r²SCAN predicts that MoCrAlC [P63mc] has a volume per atom of 12.1 A^3/atom.
PET-OMAD-S (machine-learned potential) predicts that MgGeN2 [R3m] (-1% biaxial strain in the (0001) plane) has a lowest optical phonon frequency at Γ (imaginary shown as negative) of 105.2 cm⁻¹.
PBE+D3(BJ) predicts that 2H-tungsten diselenide (+3.6% (0001) biaxial strain) (remark: doubtful) has a static dielectric constant κ of 13.8. When unstrained WSe2 (P63/mmc) is measured, the static permittivity is 16 (in the basal plane).
GGA-PBE predicts that HfTa [Cmmm] has an E_form of 0.16 eV atom⁻¹.
GGA-PBE gives HfSnS₄ [Imma] an electron effective mass m* of 0.18 m_0.
GFN1-xTB (tight binding) gives ordered MoS₀.₂₅Se₁.₇₅ [P3m1] (remark: doubtful: it relaxed to a cell whose proportions differ from the given one's by over 8%) a volume per atom of 20.0 A^3/atom.
r²SCAN predicts that Pb₆S₅Se [C2/m] (external pressure of 4 GPa) has a d_max from Pb to its first coordination shell of 2.992 Å and a volumetric change of -6.000 %.
rigid-ion Morse (force field) gives MgZnO2 [P3m1] (+0.5% biaxial strain in the (0001) plane) a strain energy per atom of 0.278 meV atom⁻¹ and an average in-plane stress (σxx + σyy)/2 (tensile > 0) of 0.723 GPa.
GGA-PBEsol gives CdCu₃SnSiO₈ [R3m] (-3% (0001) biaxial strain) a lattice parameter along the a axis of 5.599 Å, a lattice parameter c of 16.95 Å, a mass per unit volume of 6.256 g/cm^3, a mean NN distance of 1.851 Å, a shortest center-to-vertex distance in the Cu coordination polyhedron of 1.923 Å and a d_max from Cu to its first coordination shell of 2.316 Å.
GGA-PBE predicts that Pb2ZrTiO6 [P4mm] has a volume per atom of 14.1 A^3/atom.
DFT-LDA predicts that ordered NiSi₀.₂₅Ge₀.₇₅ [Pm] ((100)-plane biaxial strain: -2.4%, cell clamped out of plane) has a computed bandgap of 0.00 eV.
HSE06@PBE predicts that a 2D sheet of indium(I) iodide (InI) has a computed Eg^dir of 2.741 eV.
GGA-PBE gives antifluorite magnesium plumbide (remark: without LO-TO splitting) a maximum zone-center phonon frequency (no LO-TO splitting) of 193 cm⁻¹.
PBE+D3 gives Li₂Sn₂C₃ [R3m] (-0.8% (0001) biaxial strain) a mean density of states in a window of roughly ±0.2 eV centred on EF of 0.312 states/eV per atom.
TASK gives YInGa₂O₆ [R3] (+2% (101̄0) biaxial strain) a computed Eg^dir of 3.626 eV.
PBE+D3(BJ) predicts that ordered ZrSe₀.₅Te₁.₅ [P3m1] has a lattice parameter along the a axis of 3.833 Å, a lattice parameter c of 12.90 Å, a mass per unit volume of 6.521 g/cm^3, a mean NN distance of 2.820 Å, a shortest center-to-vertex distance in the Zr coordination polyhedron of 2.683 Å and a d_max from Zr to its first coordination shell of 2.904 Å.